Computed values

1. K2MgSnS4 (C2, No. 5), spin polarisation off: r2SCAN+rVV10 energy of formation -1.2 eV/atom